Simulation summary

Compound & Symmetry & Case & Method & Remark & Calculated energy band gap [eV] & experiment \\
\hline
AlB2-type vanadium diboride & P6/mmm & - & vdW-DF2 & - & 0.0 & band gap 0 eV (a metal, no gap) \\
orthorhombic ScHSSe & Cmc2$_1$ & (010) biaxial strain, ε$_∥$ = +3%, ε$_⊥$ = 0 & r2SCAN+D3(BJ) & - & 1.5 & - \\
half-Heusler TiPtGe & F-43m & +2.4% biaxial strain in the (110) plane, other dimensions held & TASK & - & 1.0 & - \\
FeGaO4 & P21/c & on the lattice of RuGaO4 & rMS-RPBEl & doubtful: so small a gap may close between the k-points & 0.0 & - \\
tetragonal AgSbH$_6$ & I4/mmm & - & DFT-PBEsol & - & 0.0 & - \\
YTiAu6 & Pmm2 & - & hybrid DFT (HSE06) & - & 0.0 & - \\
hexagonal Sb$_2$O$_3$ (antimony trioxide) & P6$_3$mc & under an applied pressure of 4 GPa & SOGGA11-X & - & 3.1 & Sb2O3 (phase not stated) at ambient pressure: band gap 4.2 eV \\
cubic Sn$_2$C & Fm$\bar{3}$m & - & sX-LDA & - & 0.0 & - \\